First-principles data

PBEsol run on rhombohedral CaSrSSe in #160, neutral vacant S site (Va_S), 28 atoms per supercell, pure elements as reference finished: defect formation energy = 4.84 eV
PBEsol run on cubic ordered FeSi0.25Ge0.75 in #229 finished: density of states within about 0.4 eV of the Fermi level = 0.591 states/eV per atom, shear modulus (Hill average) = 69.98 GPa, Young's modulus (Hill average) = 190.0 GPa, highest zone-centre vibration of the computed cell = 324.3 cm⁻¹, energy of mixing from FeSi and FeGe in the Pm-3m structure = 25.24 meV/atom, Poisson's ratio (Hill average) = 0.357
PBEsol run on tetragonal Ni2PtZr2 (100) in #127, film thickness 3.4 Å finished: surface energy = 2.27 J/m²
HSE06 run on tetragonal Cu9Ag in #83 finished: computed band gap = 0.00 eV
PBEsol run on orthorhombic Al6As5Sb in #25, neutral Al on the Sb site (Al_Sb), 72-atom supercell (remark: doubtful: the moment doesn't fit the electron count, so bands are partly filled on this k-mesh) finished: computed gap between filled and empty levels = 0.000 eV
PBEsol run on hexagonal Cu2AuY3Mg3 (10-10) in #189, film thickness 19.2 Å finished: density of states within about 0.2 eV of the Fermi level = 0.897 states/eV per atom
MN15-L run on rhombohedral Al3RuHf2 in #166, neutral Al on the Ru site (Al_Ru), 24-atom supercell finished: density of states within about 0.4 eV of the Fermi level = 0.654 states/eV per atom
r2SCAN run on tetragonal Zn5ScMg4 in #123 finished: lattice constant a = 3.264 Å, lattice constant c = 16.44 Å, density = 4.448 g/cm³, mean distance to the nearest neighbour = 2.826 Å, shortest distance between two atoms = 2.814 Å
N12 run on Pb6S5Se in Pmmm, Sb substituting for S (site 3 of 3), 1 in 10 (remark: doubtful: it includes the strain energy of another functional's geometry) finished: substitution energy = 1.98 eV
r2SCAN run on rhombohedral CuLaO3 in #167, As substituting for Cu (As_Cu), site fraction 1/8 finished: lattice constant a = 5.517 Å, lattice constant c = 13.21 Å, mean distance from the doped site to its 6 nearest neighbours = 1.829 Å, change in volume per atom = 1.323 %
PBEsol run on Fe3Co2Ni3 in P4mm finished: transverse speed of sound in a polycrystal = 2.769 km/s, elastic Debye temperature = 420.9 K
LDA run on AlMoSb, (100) film, ≈9 Å thick, Al → Tl substitution at the outermost Al sites finished: density of states within about 0.2 eV of the Fermi level = 0.724 states/eV per atom